First-principles data

Cs3OCl [Pnma], (010) face, 9.0 Å thick film by LDA => calculated E_gap 1.5 eV
Co3Pt4Fe [P-4m2] by WC => calculated E_gap 0.0 eV